With r2SCAN, for the best-conducting or the mean polarisation, we obtain for NiVOSeBr (Pmmn) (remark: above a zero of ε1 at 1.17 eV that is too damped to count) an energy of the lowest-lying plasmon mode for the most conducting or the mean polarization of 17.76 eV.
With r2SCAN+rVV10, for the best-conducting or the mean polarisation, we obtain for MgSc4Te4Se (#160) (remark: above a zero of ε1 at 1.77 eV that is too damped to count) an energy of the lowest-lying plasmon mode for the most conducting or the mean polarization of 16.88 eV.
With r2SCAN, for the best-conducting or the mean polarisation, we obtain for AlReO4 (#119) an energy of the lowest-lying plasmon mode for the most conducting or the mean polarization of 2.31 eV.
With r2SCAN, for the best-conducting or the mean polarisation, we obtain for Na5Cd12In12 (#217) an energy of the lowest-lying plasmon mode for the most conducting or the mean polarization of 9.42 eV.